Computed values

Q: What does r²SCAN give for Ti_Al at the CSL interface between NiAl(110) and wurtzite AlN(000-1) with N termination of the AlN (solute occupying the most compressed Al site, one per 0.93 nm², surface cells matched 8:11, rotated by 12.4°, AlN strained 3.7% and -2.7%) (remark: not checked against measurements; an idealized interface, with no sites tried inside the AlN)?
A: The E_seg vs. substitutional solute in bulk NiAl (E_seg < 0: segregation favored) is -0.84 eV.

Task: estimate the r²SCAN result for Mg in place of Ni at the Σ = 9 (221) symmetric tilt grain boundary (tilt axis [1-10]) in CsCl-type NiAl (on the most open Ni site of the GB, 1 solute/0.74 nm²) (remark: not checked against measurements).
Answer: E_seg vs. substitutional solute in bulk NiAl (E_seg < 0: segregation favored) -0.34 eV

Task: estimate the GGA-PBEsol result for an atom of titanium replacing aluminum at the coincidence interface joining the (110) face of NiAl to the (0001) face of ruthenium (areal solute density 1/0.93 nm⁻², commensurate 8:15 surface cells, θ = 30°, ε(Ru) = -0.2%, -2.2%) (remark: not checked against measurements; an idealized interface, with no sites tried inside the Ru).
Answer: solute binding energy at the most stable site relative to a substitutional site in bulk NiAl, negative if bound -0.33 eV